Simulation summary

When Ru$_{2}$PrSi$_{2}$ (Fddd) is calculated with r2SCAN, the density ρ is 7.12 g/cm^3, the decomposition energy (negative if stable) is 72 meV per atom and the DOS at E$_{F}$ is 0.55 per eV per atom.

When Pd5InTe2 (I4/mmm) is calculated with r2SCAN, the density ρ is 9.38 g/cm^3, the decomposition energy (negative if stable) is 135 meV per atom, the cohesive energy is 3.76 eV atom⁻¹ and the DOS at E$_{F}$ is 0.55 per eV per atom.